Compound & Method & Remark & Result \\
\hline
β-gallia-structured Ga$_2$O$_3$(100)/Cr(110) interface & r²SCAN+rVV10 & this method failed a lab check: a work of adhesion's change between two substrates & work of separation 1.34 J/m²; work of adhesion (at most twice the metal's surface energy) 1.34 J/m²; contact angle 125 degrees \\
tetragonal HfO$_2$(101)/Zn$_2$SnO$_4$(101) [spinel (111)] interface, fit 2 & r²SCAN+rVV10 & - & work of separation 1.01 J/m²; shortest distance across 2.04 Å; interface dipole -0.532 eV \\
P63/m LaBr3(10-11) on Pm-3m BaSnO3(100) & r²SCAN+rVV10 & - & work of separation 0.525 J/m²; shortest distance across 2.12 Å; interface dipole 1.25 eV \\
Ag$_2$GeS$_3$(010)/BaZnO$_2$(10$\bar{1}$0) interface & r²SCAN+rVV10 & - & work of separation 1.17 J/m²; shortest distance across 1.77 Å; interface dipole 1.27 eV \\
P63/mmc Cr2AlC(0001) on I4/mmm SnF4(001) & r²SCAN+rVV10 & this method failed a lab check: work of separation & work of separation 2.02 J/m² \\
Cmcm FeAl6(111) on Fm-3m Au(111) & r²SCAN+rVV10 & - & work of separation 2.62 J/m²; shortest distance across 2.45 Å; contact potential -0.880 eV \\
F-43m ZnTe(110) on F-43m ScPtSb(110) & r²SCAN+rVV10 & - & work of separation 1.47 J/m²; shortest distance across 2.62 Å; interface dipole -0.0822 eV \\
I-42m Ag2ZnSnS4(001) on R-3m NaInS2(10-14) & r²SCAN+rVV10 & - & work of separation 0.587 J/m²; shortest distance across 2.76 Å; interface dipole 0.444 eV \\